Calculated properties

PaNp5S6 (C2/m); r2SCAN; net magnetic moment 0.00 μB/atom
Ca4NiO6 (R-3c, rhombohedral); r2SCAN+U shifted to the HSE06 gap; refractive index at long wavelengths 2.19; electronic permittivity 4.82; refractive index at 589 nm 2.36; birefringence at long wavelengths 0.026; birefringence at 589 nm 0.039; Abbe number 7.4
Sc4GaBiO (Cmcm, orthorhombic); r2SCAN; states at the Fermi level 0.57 per eV per atom
Ag5Bi (Cmmm, orthorhombic); r2SCAN; shear modulus 19.7 GPa; Young's modulus 54.9 GPa; Poisson ratio 0.39; density 10.7 g/cm³; hydrostatic bulk modulus 84.7 GPa; universal anisotropy index 0.78